Simulation summary

TaVMo (space group Imma), (103) surface; DFT (r2SCAN); surface energy γ: 3.11 J m-2
Cr₈O₂₁ (space group P1̄, No. 2); r²SCAN+U; largest atom-resolved magnetic moment: 2.27 μ_B; spontaneous magnetization: 0.00 T; lowest energy among non-FM spin configurations, referenced to FM: -15 meV per magnetic atom